Simulation summary

Compound, Symmetry, Case, Method, Remark, E_vac − EF [eV]
Ag1 Al2 Co1, #119, "(100) surface, 11.0 Å thick", DFT-r2SCAN, -, 4.0
W5Mo, P4/mmm, "(110) surface, 4.5 Å film", DFT-r2SCAN, -, 4.6
Bi2 Ca3 Sb1, #193, "(10-10) surface, 14.3 Å thick", r2SCAN+SOC, doubtful, 3.6
Ni1 Pt1 Ta4, -, "(101)-oriented film, approx. thickness 8 Å, Co instead of the outermost Ni", DFT-HSE06, -, 4.4